Experimentally, unstrained Ag3PO4 (cubic, P-43n) has a density of 6.37 g/cm³ (298 K). Within GGA-PBE, Ag3PO4 in C2/c (-1% biaxial strain in the (010) plane) is found to have a lattice constant a of 10.16 Å, a lattice constant b of 5.067 Å, a lattice constant c of 9.974 Å, a density of 6.048 g/cm³, a mean distance to the nearest neighbour of 1.825 Å and a shortest distance from P to its first shell of neighbours of 1.563 Å.
Within HSE06@PBE, ordered AlSe₀.₆₂₅S₀.₃₇₅ in Pm, #6 (+2.4% (001) biaxial strain) is found to have a calculated smallest direct gap of 1.732 eV.